Computed values

With r2SCAN+rVV10, we obtain for monoclinic P21/c ZrO₂ with 12.5% cation-site Sc doping and 3.12% of O sites vacant for charge compensation (film constrained in plane to the (001) net of the polar phase, biaxially strained by 0%, own lowest-energy orientation, alloy modeled by one Zr₂₈Sc₄O₆₂ SQS) a mean Bader charge of Sc of 2.11 e, a mean Bader charge of Zr of 2.67 e and a mean Bader charge of O of -1.34 e.

Calculations on polar orthorhombic (Pca21) Hf₀.₅Zr₀.₅O₂ with Sc on 12.5% of the cation sites and compensating vacancies on 3.12% of the O sites (film constrained in plane to the (111) net of the polar phase, biaxially strained by -2%, own lowest-energy orientation, alloy modeled by one Hf₁₄Zr₁₄Sc₄O₆₂ SQS) with r2SCAN+rVV10 (remark: the best-oriented polar phase is strongly distorted) yield a mean Bader charge of Sc of 2.12 e, a mean Bader charge of Hf of 2.72 e, a mean Bader charge of Zr of 2.68 e and a mean Bader charge of O of -1.36 e.